La₂FeRu₃ (space group R-3m) | r²SCAN | E_f: -0.10 eV/atom
Na₅CrCl₈ (space group Cmmm) | r²SCAN+U+rVV10 | E_f: -1.89 eV/atom
Au₃InSn₃ (space group R-3) | r²SCAN | E_f: -0.06 eV/atom
Ti₄Mn₃Cu (space group Pmmm) | r²SCAN | E_f: -0.11 eV/atom
La₆As₂TeS₃ (space group C2/m) | r²SCAN+rVV10 | E_f: -2.15 eV/atom
La2MgRh3Sn4 (space group P-4m2) | r²SCAN | E_f: -0.74 eV/atom
NaFeCmWO₆ (space group P2₁) | r²SCAN+U | E_f: -2.51 eV/atom
TiZn₂Sn (space group P4/mmm) | r²SCAN | E_f: -0.21 eV/atom
YHI (space group R-3m) | r²SCAN+rVV10 | E_f: -1.20 eV/atom
Ti₂PdP₂ (space group P6₃/mmc) | r²SCAN | E_f: -0.95 eV/atom
LiNi(SO₄)₂ (space group P1) | r²SCAN+U | E_f: -1.53 eV/atom
NdNi₂Sb₂ (space group I4/mmm) | r²SCAN | E_f: -0.64 eV/atom
Ba2Ag2Te3 (space group C2/m) | r²SCAN+rVV10 | E_f: -1.23 eV/atom
InO₂H (space group Pnnm) | r²SCAN | E_f: -1.56 eV/atom
C₈H₂O₄F₄·2H₂O (space group P2₁/c) | r²SCAN+rVV10 | E_f: -0.93 eV/atom
K3RuO3 (space group Cmcm) | r²SCAN | E_f: -1.36 eV/atom
Nb₂VSe₂S₄ (space group P3m1) | r²SCAN+rVV10 | E_f: -1.09 eV/atom
Ti₃TaC (space group C2/m) | r²SCAN | E_f: -0.35 eV/atom
Rb₂PuO₂F₄ (space group C2/m) | r²SCAN+U | E_f: -3.06 eV/atom
Mg2In4Bi3 (space group P-1) | r²SCAN+rVV10 | E_f: -0.03 eV/atom
BaSr2ZrO5 (space group Immm) | r²SCAN | E_f: -3.26 eV/atom
Si₃Cl₈ (space group F-43c) | r²SCAN+rVV10 | E_f: -1.34 eV/atom
Hg3Tl (space group Pm-3m) | r²SCAN | E_f: -0.04 eV/atom
RbTl2AlF6 (space group R-3m) | r²SCAN | E_f: -2.96 eV/atom